Simulation summary

perovskite BaTiO3 with 1 Y for Ti and 1 F for O in 8 formula units, lowest arrangement found, stress-free, space group P1, pseudocubic axes a ≤ b ≤ c, single domain at 0 K and fixed strain
functional: GGA-PBEsol
remark: the same calculation in r2SCAN+rVV10 missed its lab check; the cell is polar, so this may be a frozen ferroelectric's response
large-signal ε_r (E ∥ a, ±1 MV/cm): 44.1
ΔP_a at E = 1 MV/cm (softer polarity): 4.48 μC cm⁻²
ESD at 1 MV/cm along a (softer bias polarity): 2.49 J/cm³

rock-salt CaO with 2 Be for Ca in 16 formula units, one quasi-random cell, stress-free, space group P-1, pseudocubic axes a ≤ b ≤ c, single domain at 0 K and fixed strain
functional: r²SCAN+rVV10 with PBEsol's Born charges and ε∞
remark: not checked against measurements
secant permittivity along c between ±1 MV/cm: 12.6
c-axis induced polarization at E = 1 MV/cm: 1.03 μC cm⁻²
energy-storage density W at E = 1 MV/cm (E ∥ c): 0.51 J/cm³

perovskite-type BaTiO3 in which strontium replaces 4 of the barium atoms and zirconium replaces 4 of the titanium atoms in 8 formula units, one special quasirandom structure, stress-free geometry, space group P1, pseudocubic a ≤ b ≤ c, mechanically clamped single domain at 0 K
functional: GGA-PBEsol
remark: the same calculation in r2SCAN+rVV10 missed its lab check; the cell is polar, so this may be a frozen ferroelectric's response
large-signal ε_r (E ∥ a, ±1 MV/cm): 74.4
induced dipole moment per unit volume along a at 1 MV/cm (stiffer bias polarity): 5.74 μC cm⁻²
energy storage density at 1 MV/cm along the a axis, in the stiffer sense: 2.74 J/cm³
ΔP_a at E = 1 MV/cm (softer polarity): 7.26 μC cm⁻²
ESD at 1 MV/cm along a (softer bias polarity): 3.78 J/cm³

rutile TiO2 supercell (16 formula units) with 1 Nd and 1 Ta substituting for Ti atoms, clamped single-domain crystal at 0 K, lowest-energy atomic arrangement found, optimized at zero stress, space group Cm, referred to ideal rutile axes a ≤ b
functional: LDA
remark: the same calculation in r2SCAN+rVV10 missed its lab check; the rutile cell is partly reconstructed; the rutile cell can't hold a distortion that may lower it; the cell is polar, so this may be a frozen ferroelectric's response; undoped rutile TiO2 comes out much too soft
large-signal ε_r (E ∥ b, ±1 MV/cm): 188
electric-field-induced polarisation at 1 MV/cm along the stiffer of +b and −b: 15.87 μC cm⁻²
energy-storage density W at E = 1 MV/cm (E ∥ b, stiffer polarity): 7.10 J/cm³
field-induced polarization at 1 MV/cm along b in the softer sense: 17.29 μC cm⁻²
energy storage density at 1 MV/cm along b, in the softer direction: 7.45 J/cm³

perovskite BaZrO3 supercell of 8 formula units with 1 Zr replaced by Y and another 1 by Nb, lowest-energy arrangement among those sampled, no residual stress, space group P4/m, pseudocubic axes a ≤ b ≤ c, single domain, 0 K, constant-strain conditions
functional: r²SCAN+rVV10 with PBEsol's Born charges and ε∞
remark: not checked against measurements
large-signal ε_r (E ∥ b, ±1 MV/cm): 79.6
P(1 MV/cm) − P(0) along b: 6.96 μC cm⁻²
stored energy density U under an electric field of 1 MV/cm along b: 2.98 J/cm³

Ruddlesden-Popper Sr5Ti4O13 with 2 La for Sr and 2 Al for Ti in 2 formula units, lowest arrangement found, stress-free, space group P-1, the ideal Ruddlesden-Popper cell's axes a ≤ b, single domain at 0 K and fixed strain
functional: LDA
remark: the same calculation in r2SCAN+rVV10 missed its lab check
large-signal ε_r (E ∥ b, ±1 MV/cm): 58.8
P(1 MV/cm) − P(0) along b: 5.12 μC cm⁻²
stored energy density U under an electric field of 1 MV/cm along b: 2.53 J/cm³

rock-salt-structured MgO with Mg-site Be substitution (8 in 16 f.u.), one special quasirandom structure, stress-free geometry, space group P1, pseudocubic a ≤ b ≤ c, mechanically clamped single domain at 0 K
functional: LDA
remark: not checked against measurements; the rock-salt cell is probably only metastable; the rock-salt cell is far from its ideal form; r2SCAN+rVV10 misses the rise in permittivity seen in real (Be,Mg)O films
large-signal ε_r (E ∥ a, ±1 MV/cm): 9.47
induced dipole moment per unit volume along a at 1 MV/cm (stiffer bias polarity): 0.75 μC cm⁻²
energy storage density at 1 MV/cm along the a axis, in the stiffer sense: 0.37 J/cm³
ΔP_a at E = 1 MV/cm (softer polarity): 0.75 μC cm⁻²
ESD at 1 MV/cm along a (softer bias polarity): 0.38 J/cm³

perovskite-type CaTiO3 in which indium replaces 1 of the titanium atoms and fluorine replaces 1 of the oxygen atoms in 8 formula units, minimum-energy configuration among those sampled, fully optimized, P1 symmetry, a ≤ b ≤ c in pseudocubic notation, monodomain, clamped-cell response at 0 K
functional: r²SCAN+rVV10 with PBEsol's Born charges and ε∞
remark: this method missed its lab check; functionals disagree on how polar it is; seems to include a switch that may be irreversible; the cell is polar, so this may be a frozen ferroelectric's response; r2SCAN+rVV10 overestimates undoped CaTiO3's permittivity
large-signal ε_r (E ∥ b, ±1 MV/cm): 163
electric-field-induced polarisation at 1 MV/cm along the stiffer of +b and −b: 8.20 μC cm⁻²
energy-storage density W at E = 1 MV/cm (E ∥ b, stiffer polarity): 3.53 J/cm³
field-induced polarization at 1 MV/cm along b in the softer sense: 20.47 μC cm⁻²
energy storage density at 1 MV/cm along b, in the softer direction: 6.13 J/cm³

defective BaTiO3 in the perovskite structure with 1 O vacancy and 2 Ti-site Er per 8 f.u., minimum-energy configuration among those sampled, fully optimized, P1 symmetry, a ≤ b ≤ c in pseudocubic notation, monodomain, clamped-cell response at 0 K
functional: r²SCAN+rVV10 with PBEsol's Born charges and ε∞
remark: this method missed its lab check
secant permittivity along c between ±1 MV/cm: 26.6
induced polarization at 1 MV/cm in the stiffer direction along the c axis: 2.21 μC cm⁻²
charged energy density at 1 MV/cm along c, in the less polarisable sense: 1.10 J/cm³
induced polarization P_ind at E = 1 MV/cm (along c, softer polarity): 2.32 μC cm⁻²
c-axis energy storage density (ESD) at 1 MV/cm for the softer polarity: 1.16 J/cm³

perovskite BaTiO3 with 1 Bi for Ba and 1 K for Ba in 8 formula units, lowest arrangement found, stress-free, space group Cm, pseudocubic axes a ≤ b ≤ c, single domain at 0 K and fixed strain
functional: r²SCAN+rVV10 with PBEsol's Born charges and ε∞
remark: this method missed its lab check; functionals give different space groups; the cell is polar, so this may be a frozen ferroelectric's response
large-signal ε_r (E ∥ b, ±1 MV/cm): 134
electric-field-induced polarisation at 1 MV/cm along the stiffer of +b and −b: 10.28 μC cm⁻²
energy-storage density W at E = 1 MV/cm (E ∥ b, stiffer polarity): 3.93 J/cm³
field-induced polarization at 1 MV/cm along b in the softer sense: 13.28 μC cm⁻²
energy storage density at 1 MV/cm along b, in the softer direction: 4.21 J/cm³

rutile TiO2 supercell (16 formula units) with 1 Lu and 1 Ta substituting for Ti atoms, clamped single-domain crystal at 0 K, lowest-energy atomic arrangement found, optimized at zero stress, space group Cm, referred to ideal rutile axes a ≤ b
functional: GGA-PBEsol
remark: the same calculation in r2SCAN+rVV10 missed its lab check; the rutile cell can't hold a distortion that may lower it; functionals disagree on how polar it is; undoped rutile TiO2 comes out much too soft
large-signal ε_r (E ∥ b, ±1 MV/cm): 255
electric-field-induced polarisation at 1 MV/cm along the stiffer of +b and −b: 22.26 μC cm⁻²
energy-storage density W at E = 1 MV/cm (E ∥ b, stiffer polarity): 10.25 J/cm³
field-induced polarization at 1 MV/cm along b in the softer sense: 22.77 μC cm⁻²
energy storage density at 1 MV/cm along b, in the softer direction: 10.63 J/cm³

anatase-based superlattice with TiO2 and ZrO2 layers parallel to the (001) plane, 2/1 period, free-standing, C2/c, ideal anatase parent axes, a ≤ b, one domain at 0 K, constant strain
functional: LDA
remark: the same calculation in r2SCAN+rVV10 missed its lab check; one mode may be slightly unstable
dielectric constant perpendicular to the layers from a finite difference between ±1 MV/cm: 21.4
change in cross-plane polarization from 0 to 1 MV/cm: 1.80 μC cm⁻²
energy storage density at 1 MV/cm perpendicular to the layers: 0.90 J/cm³